{"compound": "cubic gallium phosphide (GaP)", "space_group": "F-43m, no. 216", "system": "Zn solute atom at an Ga lattice site, coherent TB on (111),, rotation twin, q = -1", "method": "HSE06 on r²SCAN geometries (VASP)", "remark": "not checked against measurements; uncertain by about 0.005 eV from the potential step across the fault", "segregation energy (on the site nearest the fault plane, negative if bound, from the side of the polar fault on which the guest's energy is lower) [eV]": -0.003, "segregation energy (on the lowest site near the fault, negative if bound, from the side of the polar fault on which the guest's energy is lower) [eV]": 0.001}
{"compound": "one phosphorus atom incorporated on the niobium sublattice of NbSi2 at 0.7 Å below the silicon-terminated (10-12) face", "system": "optimized geometry has P off its nominal site", "method": "rev-vdW-DF2", "remark": "this method missed its lab check on pure metals; reference state: metastable, as a structure with a displaced host atom lies lower", "segregation energy (from the like site 4.1 Å deep, negative if this site is favored) [eV]": -2.00}
{"compound": "cubic zinc telluride (ZnTe)", "space_group": "F-43m, no. 216", "system": "Sb_Te at the (111) intrinsic stacking fault, defect charge of -1", "method": "HSE06 on r²SCAN geometries", "remark": "not checked against measurements", "segregation energy (on the site nearest the fault plane, negative if bound, from the side of the polar fault on which the guest's energy is lower) [eV]": 0.023, "segregation energy (on the lowest site near the fault, negative if bound, from the side of the polar fault on which the guest's energy is lower) [eV]": 0.010}
{"compound": "InN", "space_group": "P63mc", "system": "Ge on In's site at the I1 stacking fault on (0001), charge +1", "method": "DFT-r2SCAN", "remark": "not checked against measurements", "segregation energy (on the site nearest the fault plane, negative if bound, from the side of the polar fault on which the guest's energy is lower) [eV]": 0.034, "segregation energy (on the lowest site near the fault, negative if bound, from the side of the polar fault on which the guest's energy is lower) [eV]": 0.001}